We ran PBEsol on orthorhombic PtPd5ScMg (No. 24) and found that its volume is 15 Å³/atom. When RuCu2Al3 (P4/mmm) is calculated with PET-OMat-S (machine-learned potential), the volume is 13 Å³/atom. We ran PBEsol on tetragonal MoVN (No. 129) and found that its volume is 11 Å³/atom. When monoclinic Pb2SrTe3 (No. 12) is calculated with PET-OMat-S (machine-learned potential), the volume is 36 Å³/atom. When orthorhombic Hf3Y3La (No. 38) is calculated with PET-OMAD-S (machine-learned potential), the volume is 27 Å³/atom. When trigonal Mg8Hg4Te7SSe4 (No. 156) is calculated with PBEsol, the volume is 31 Å³/atom. When tetragonal SnAu2BaSb (No. 119) is calculated with r²SCAN+D3(BJ)-ATM, the volume is 27 Å³/atom. We ran MACE-MPA-0 (machine-learned potential) on rhombohedral Hg3CdSe2Te2 (No. 160) and found that its volume is 34 Å³/atom. We ran PET-OMAD-S (machine-learned potential) on Pt5Ag3 (Amm2) and found that its volume is 15 Å³/atom. We ran PBEsol on monoclinic Ni4Co2Mn (No. 8) and found that its volume is 10 Å³/atom. We ran PBEsol on TiNb5Co8Ag2 (P2/m) and found that its volume is 14 Å³/atom. When monoclinic Tl5Br4I (No. 12) is calculated with r2SCAN, the volume is 38 Å³/atom.